r2SCAN+rVV10 gives K3Pb2PaTe6 (C2/m) a number of electrons in occupied 5f states per Pa atom of 1.7, a Pa 5f-band center vs. VBM (occupied states) of -0.70 eV, a number of electrons in occupied 5s states per Te atom of 1.7, a Te 5s-band center vs. VBM (occupied states) of -9.97 eV, a number of electrons in occupied 5p states per Te atom of 4.6 and a Te 5p-band center vs. VBM (occupied states) of -1.38 eV.